| formula | symmetry | system | method | remark | isotropic hyperfine coupling constant of ¹⁷⁷Hf [MHz] | ¹⁷⁷Hf dipolar HFC A_dip (A∥ = A_iso + 2A_dip) [MHz] |
|---|---|---|---|---|---|---|
| monoclinic hafnia | - | defect pair of a substitutional magnesium impurity at the hafnium site and a substitutional tantalum impurity at the hafnium site (Mg_Hf–Ta_Hf), charge 0, spin 1/2, about C1 symmetry, nucleus: Hf with 7 O at 2.04 to 2.23 Å, 2.23 Å from the atom with the most spin | HSE06 | this charge is never the stable one; the isotropic part lacks core polarization | -15.4 | -0.72 |
| ordered Hf0.5Zr0.5O2 | Pc, monoclinic | defect pair of a substitutional strontium impurity at the hafnium site and a substitutional strontium impurity at the hafnium site (Sr_Hf–Sr_Hf), polar orthorhombic phase, Hf and Zr in alternate (001) planes, charge -1, spin 1/2, about C1 symmetry, nucleus: Hf with 7 O at 2.03 to 2.22 Å, 2.11 Å from the atom with the most spin | PBEsol on HSE06 geometries | this charge is never the stable one; the isotropic part lacks core polarization | -17.9 | -0.68 |
| hafnon (hafnium orthosilicate) | - | defect pair of a substitutional titanium impurity at the hafnium site and a missing silicon atom (Ti_Hf–v_Si), charge -3, spin 1/2, about Cs symmetry, nucleus: Hf with 8 O at 1.97 to 2.40 Å, 2.12 Å from the atom with the most spin | PBEsol on HSE06 geometries | the isotropic part lacks core polarization | -1.37 | 1.54 |